First-principles data

Compound  Space group  System  Functional  Remark  Result  experimental value
cubic Mo4GaSe8  -  Zn atom occupying a Ga lattice site (Zn(Ga)), 1 in 4  AM05  -  density of states within about 0.4 eV of the Fermi level 0.544 states/eV per atom; spin polarisation near the Fermi level -9.72 %; net spin moment of the cell 4.295 μB; largest spin moment on one atom 0.254 μB  -
Nb3Ru4Al  P4/mmm  -  BEEF-vdW  -  density of states within about 0.2 eV of the Fermi level 0.749 states/eV per atom  -
PbInGaO4  Imma  -  DFT (r2SCAN)  -  electron effective mass 0.75 electron masses  -
Y7Co2Te2  Imm2  S atom occupying a Te lattice site (S(Te)) (8-fold site), 1 in 6  DFT (r2SCAN)  -  substitution energy -0.7 eV  -
Ti2VMo2  -  film, in (0001) orientation,, about 14 Å thick (on the ordered crystal's own axes)  rMS-RPBEl  -  density of states within about 0.2 eV of the Fermi level 1.187 states/eV per atom  -
Ca8Y  I4/mmm  neutral Y-on-Ca antisite (next to 10 Ca and 2 Y), 27-atom cell, Ca-rich  hybrid DFT (HSE06)  doubtful: it includes the strain energy of another functional's geometry  formation energy -0.2 eV  -
CaAg2In  Fm-3m  -  DFT-PBEsol  -  computed band gap 0.0 eV  -
manganese monoboride  Cmcm  (100) surface, 8.7 Å film  DFT (LDA)  -  density of states within about 0.2 eV of the Fermi level 0.924 states/eV per atom; spin polarisation near the Fermi level 0.62 %; largest spin moment on one atom 2.852 μB  -
Nb2Ru3  I4/mmm  -  vdW-DF-cx  -  computed band gap 0.0 eV  Nb2Ru3 (phase not stated): band gap = 0 eV (a metal, no gap)
TaSn2S2Se4  P3m1  neutral Se-site vacancy (V(Se)) (site 2 of 4), 36-atom cell  rVV10  -  density of states within about 0.4 eV of the Fermi level 0.334 states/eV per atom  -
PdCu2  I4/mmm  neutral H interstitial, 27-atom cell, Pd-rich  DFT-PBEsol  -  formation energy 0.0 eV  -
TaGeTe4  Cmc21  isolated sheet, 1 layer  rVV10  -  formation energy 0.0 eV per atom  -